{"formula": "amorphous InGaZnO4", "case": "In atom (neighbours O at 2.15, 2.15, 2.19, 2.19, 2.23 and 2.24 Å; nearest metal Ga at 2.96 Å; 4.83 Å from the defect) at an O vacancy (charge +1; the missing O was bonded to 1 In, 1 Ga and 1 Zn; nearest metals Ga at 1.7 Å, Zn at 2.1 Å, In at 2.2 Å, Zn at 2.8 Å and Zn at 3.0 Å)", "xc": "LAK on r²SCAN geometries", "remark": "a learned potential made the glass; this form is never the stable one in HSE06", "local s spin magnetization inside the PAW sphere [electrons]": 0.001, "p-projected spin density integrated over the atomic PAW sphere [electrons]": 0.001, "nd↑ − nd↓ in the atom's PAW sphere [electrons]": 0.001}